DFT (r2SCAN) gives the (101) surface of LiMgN (space group Pnma) a surface energy of 1.1 J/m².
DFT (r2SCAN) predicts that the (01-1) surface of Zr3Mn2Ni4 (space group P-1) has a surface energy of 2.1 J/m².